{"formula": "tetragonal Mg-Ti-Ir compound Mg3TiIr4", "sg": "No. 123", "xc": "r2SCAN", "density of states within about 0.2 eV of the Fermi energy [states/eV per atom]": 0.362}
{"formula": "Ag2HfBr5Cl", "sg": "Cm", "xc": "HSE06+D3", "calculated density [g/cm³]": 5.144, "mean distance to the closest neighbouring atom [Å]": 2.621, "a-axis lattice constant [Å]": 6.883, "b [Å]": 12.21, "lattice parameter c [Å]": 6.371, "conventional-cell β [deg]": 91.48}
{"formula": "tetrarooseveltite (BiAsO4)", "case": "-1.5% biaxial strain in the (110) plane", "xc": "r2SCAN", "lattice parameter c [Å]": 11.53, "calculated density [g/cm³]": 7.716, "mean distance to the closest neighbouring atom [Å]": 1.813, "maximum first-shell As–neighbour separation r_max [Å]": 1.702, "out-of-plane strain ε⊥ for the (110) orientation [%]": 1.611, "experimental value": "unstrained BiAsO4 (tetragonal, I41/a): a = 5.08, c = 11.7 Å; unstrained BiAsO4 (tetrarooseveltite, scheelite type, I41/a): density 7.64 g/cm³ (from X-ray cell)"}
{"formula": "cubic Mg-Ga compound Mg3Ga", "sg": "No. 221", "xc": "r2SCAN", "cell volume per atom [Å^3/atom]": 20.0}